Formula  Symmetry  Case  Method  Lateral strain normal to both the tensile axis and [010] at 1% elongation [%]  Lateral strain normal to both the tensile axis and [010] at 2.5% elongation [%]  Lateral strain normal to both the tensile axis and [010] at 5% elongation [%]  Lateral strain normal to both the tensile axis and [010] at 7.5% elongation [%]  Lateral strain normal to both the tensile axis and [010] at 10% elongation [%]  Lateral strain normal to both the tensile axis and [010] at 12.5% elongation [%]
Rh2Si  Pnma  Co2Si-type structure, axes b < a < c, in tension along [100], other stresses relaxed  r²SCAN  -0.5  -1.1  -2.1  -3.1  -3.9  -4.6